* Zr3Nb2Ge3 in P6_3/mcm, no. 193, (10-11) surface plane: r2SCAN surface energy 2.11 J/m²
* LiW2O4IBr4 in P-1, no. 2: r2SCAN+rVV10 energy above competing phases 28 meV/atom
* TaRe5Te8 in P1, no. 1, (010) surface plane: r2SCAN+rVV10 surface energy 0.39 J/m²
* ordered InAs0.25P0.75 in P-43m, no. 215, (331) surface plane: r2SCAN+rVV10 (remark: may be polar) surface energy 0.98 J/m²
* ZnMn4FeN6 in C2/m, no. 12, (101) surface plane: r2SCAN work function 4.06 eV
* SrCu2Si in R-3m, no. 166, (0001) surface plane: r2SCAN work function 2.70 eV
* GaSbO4 in P-421m: HISS theoretical band gap by HISS 4.18 eV, theoretical excess of the least direct gap over the band gap by HISS 0.00 eV
* Sr2Cu7O9 in P4_2/mmc, no. 131: HSE06 volume 11.5 Å³ per atom
* MgAl2BiSbTe in P3m1, start: r²SCAN, carriers: holes: G₀W₀@r2SCAN hole mass by G0W0, in the lightest direction 0.10 mₑ, hole mass by G0W0, in the heaviest direction 19.85 mₑ, assured density-of-states mass of the holes by G0W0 0.37 mₑ, complexity factor of the holes by G0W0 3.7, assured complexity factor of the holes by G0W0 3.7
* BaRuO4 in P2_1/c, no. 14: r2SCAN formation energy -1.81 eV per atom
* Hf3SiN in Cmcm, no. 63: r2SCAN shear modulus 111 GPa, Young's modulus 277 GPa
* CuBe2AlTe4 in I-4, no. 82, temperature: 300, mass of: Te, mass: 79.0: Boltzmann equation in the hybrid HSE06, with Te's mass set to 79 mean lattice thermal conductivity at 300 K by the Boltzmann equation in HSE06, with one element's mass changed 15.04 W/(m K), lattice thermal conductivity in its best direction at 300 K by the Boltzmann equation in HSE06, with one element's mass changed 15.38 W/(m K), lattice thermal conductivity in its worst direction at 300 K by the Boltzmann equation in HSE06, with one element's mass changed 14.34 W/(m K), ratio of the best direction's lattice thermal conductivity to the worst's at 300 K by the Boltzmann equation in HSE06, with one element's mass changed 1.07, mean lattice thermal conductivity with one isotope of each element at 300 K by the Boltzmann equation in HSE06, with one element's mass changed 15.47 W/(m K), mean width of the phonons, as a share of their frequency, at 300 K by the Boltzmann equation in HSE06, with one element's mass changed 0.66 %
* Sc2NS in R-3m, no. 166: r2SCAN volume 14.3 Å³ per atom
* zirconium germanate in I4_1/amd, no. 141: HSE06 magnetic moment 0.00 μB per atom
* NaTiO2 in P63/mmc: r2SCAN width of the clear window above the lowest plasmon 3.02 eV, width of the hyperbolic range of photon energy 0.85 eV, chroma C* 32, lightness L* 31, redness a* 32, yellowness b* -3
* In4Ge4O13F in Imm2, no. 44: r2SCAN+rVV10 volume 10.7 Å³ per atom
* ordered Mg0.5Cd0.5SiAs0.5P1.5 in P1, no. 1: r2SCAN magnetic moment 0.00 μB per atom
* Cu2HgO2 in P41212, temperature: 600, bands: hse06, carriers: holes, doping: 19: perturbation theory (r2SCAN+U) electronic permittivity, as AMSET was given it 7.1
* ZnHf2S4 in P-3m1, no. 164: r2SCAN width of the hyperbolic range of photon energy 0.19 eV, chroma C* 20, lightness L* 43, redness a* 11, yellowness b* -17, least plasma energy over polarisations 1.95 eV
* Sc2VB4N in R-3m, no. 166: r2SCAN theoretical band gap 0.00 eV
* potassium orthovanadate in Pnma, no. 62: r2SCAN+U bulk modulus 38 GPa
* BaTl2O in P4/nmm, (110) surface: r2SCAN work function 2.58 eV
* scandium borate in C2/c, no. 15, (33-1) surface plane: r2SCAN surface energy 0.94 J/m²
* B4As3P in I-42m: G₀W₀@r2SCAN (with r2SCAN's spin-orbit coupling added) theoretical least direct gap by G0W0 with spin-orbit coupling 2.19 eV, theoretical excess of the least direct gap over the band gap by G0W0 with spin-orbit coupling 0.20 eV
* Lu2Ni2O7 in Fd-3m, no. 227: r2SCAN+U theoretical least direct gap 0.97 eV, theoretical band gap with spin-orbit coupling 0.76 eV
* TiW18O38 in P3, temperature: 300, grain: 50: Boltzmann equation in r2SCAN+U mean lattice thermal conductivity at 300 K by the Boltzmann equation in r2SCAN+U 16.58 W/(m K), lattice thermal conductivity in its worst direction at 300 K by the Boltzmann equation in r2SCAN+U 16.24 W/(m K), ratio of the best direction's lattice thermal conductivity to the worst's at 300 K by the Boltzmann equation in r2SCAN+U 1.03, mean width of the phonons, as a share of their frequency, at 300 K by the Boltzmann equation in r2SCAN+U 0.66 %, share of the lattice thermal conductivity that is tunnelling between modes at 300 K by the Boltzmann equation in r2SCAN+U 4.59 %, mean lattice thermal conductivity in r2SCAN+U at 300 K in grains of 50 nm 4.1 W/(m K)
* Ti3Si2N6 in P-3m1, no. 164: r2SCAN energy above competing phases 76 meV/atom, states at Fermi level 0.21 per eV per atom
* ZnHfN2 in Pna21: r2SCAN, for one domain at 0 K size of the longitudinal piezoelectric coefficient d along c 20.4 pC/N
* cobalt niobate in P4_2/mnm, no. 136: r2SCAN+U density 5.48 g/cm³, energy above competing phases 24 meV/atom; vs experiment: CoNb2O6 (Pbcn): density 5.56 g/cm³
* RbB2PO6 in Pna2_1, no. 33, (010) surface plane: r2SCAN surface energy 0.35 J/m²
* Sc3SiSe2 in C2/m, no. 12: r2SCAN volume 20.6 Å³ per atom
* SrMn3O4 in P2/m, no. 10: HSE06 volume 12.4 Å³ per atom